compound, case, theory, remark, reaction energy from the separated reactants to the adsorbed products [eV]
bare Ru(0001) surface, "reaction TiBr4 → TiBr3* + Br* at a full inhibitor layer of aniline (bound by aniline → C6H6N* + ½ H2; 1.9 per nm²), slab cell with a surface area of 1.57 nm²", optB88-vdW//r2SCAN+rVV10, not checked against measurements, -3.43
hydroxylated rutile SnO2(110) with terminal and bridging OH at 4.7 and 4.7 per nm² respectively, "reaction O-H* + MoOCl4 → O-MoCl4(OH)*, slab cell with a surface area of 1.29 nm²", rev-vdW-DF2//r2SCAN+rVV10, not checked against measurements; other bonds change too; sensitive to the slab's thickness, -0.22